DFT results

In₂SnS₂Te₂ in R3m, No. 160 | PBEsol (remark: doubtful: it includes the strain energy of another functional's geometry) | formation energy per atom -0.33 eV/atom